Computed values

Calculations on monoclinic ordered In0.25Ga0.25Al0.5As0.5Sb0.5 (Cc, No. 9) with PBEsol (remark: doubtful: it includes the strain energy of another functional's geometry) yield an energy of formation of -0.21 eV/atom.

With PBE, we obtain for ScPb2TaO6 (Amm2) an energy of formation of -2.35 eV/atom.

Calculations on orthorhombic WTi3Te8 (Imm2, No. 44) with optB88-vdW yield an energy of formation of -0.44 eV/atom.

Calculations on SnZnSSe (Pmc21) with r2SCAN+rVV10 yield an energy of formation of -0.54 eV/atom.